PBEsol gives the point defect Va_N⁰ (site 2 of 3) in YSc₄N₅ (R-3m) (30-atom cell, chemical potentials of the pure elements) (remark: doubtful) a formation energy E_f of 3.35 eV.
PBE gives a (001) film of Ni (about 9 Å thick) a work function of 4.95 eV.
WC gives MoNi₄ (110) (I4/m) (12.2 Å thin film) an electronic DOS in a window of about ±0.2 eV centered on the Fermi energy of 1.162 states/eV per atom.
r2SCAN+D4 predicts that a neutral Se vacancy (site 1 of 3) in In3GaSe3S (P3m1) (32-atom cell) has a theoretical largest Eg near the Fermi energy of 0.602 eV and a theoretical HOMO-LUMO gap of 0.602 eV.
vdW-DF gives Zn3CdO4 (P-43m) a hole effective mass (harmonic mean over directions) of 0.341 m_e, a highest Γ-point phonon frequency of the simulation cell of 489.6 cm^-1 and an energy of mixing ΔE_mix (reference states: ZnO and CdO, both in space group F-43m) of 25.25 meV/atom.
PBEsol predicts that the point defect Va_Ga⁰ (next to 1 P and 3 Sb) in Ga₂PSb (R3m) (32-atom cell, chemical potentials of the pure elements) (remark: doubtful) has a formation energy E_f of 1.43 eV.
PET-OMat-S (machine-learned potential) gives the (100) surface of CoNiGeSi (P21) (13.5 Å film) a surface energy per unit area of 0.83 J/m^2.
RPBE+D3 predicts that lanthanum hexaboride (111) (Pm-3m) (9.5 Å thin film) (remark: doubtful: it includes the strain energy of another functional's geometry) has a surface energy per unit area of 1.83 J/m^2.